When a (001) slab of Zr6N2O (Pnnm, orthorhombic) (19.5 Å film) is calculated with r2SCAN meta-GGA, the surface energy σ is 2.23 J/m².
We ran HISS on a (010) slab of Ni3Sb2As2 (P2_1/c, monoclinic) (9.5 Å film) and found that its WF is 4.95 eV.
We ran PET-OMat-S (machine-learned potential) on the (100) surface of Ba2HfS2Se2 (I4/mmm) (7.4 Å film) and found that its surface energy σ is 0.52 J/m².
We ran EV93 on Ga substituting for Zn (next to 4 S) in Mg2Zn2S3Se (R3m) (1 in 8) (remark: doubtful: the moment doesn't fit the electron count, so bands are partly filled on this k-mesh) and found that its net spin magnetic moment per cell is 0.555 μB and its largest single-site spin moment (m_max) is 0.186 μB.
We ran rVV10 on vanadium replacing Hf in Hf2ZrTiSe8 (hafnium zirconium titanium selenide) (P2/m, monoclinic) (1 in 6) and found that its substitution energy is 2.32 eV.
We ran HSE06 hybrid DFT on a (110) slab of Ir-Ni-Cu-Al compound IrNi3CuAl5 (P4mm, tetragonal) (4.1 Å film) (remark: doubtful: it includes the strain energy of another functional's geometry) and found that its surface energy σ is 1.75 J/m².
When PrFe2Si2 (praseodymium iron silicide) (I4/mmm, tetragonal) is calculated with PET-OMat-S (machine-learned potential), the formation enthalpy is -0.61 eV/atom.
We ran HSE06 hybrid DFT on a (100) slab of uranium borocarbide (Cmcm, orthorhombic) (3.6 Å film) and found that its electronic density of states near the Fermi level (within about 0.2 eV) is 0.366 states/eV per atom.
When Pb substituting for Sc (site 2 of 4) in YSc4InN6 (Pm) (1 in 16) is calculated with DFT (PBEsol), the substitution energy is 6.78 eV.
When Cd replacing Ga (site 1 of 5) in ordered In0.375Ga0.625Sb (P3m1, trigonal) (1 in 15) is calculated with r2SCAN+rVV10, the substitution energy is 0.35 eV.
When the (101) surface of Sc5AuAl4 (P4/mmm) (9.9 Å film) is calculated with DFT (PBEsol), the surface energy σ is 1.64 J/m².
We ran PET-OMat-S (machine-learned potential) on a neutral vacant Sr site in Sr-Mg-Zn compound SrMg8Zn4 (I4/mmm, tetragonal) (52-atom cell, from the pure elements) and found that its defect formation energy is 1.81 eV.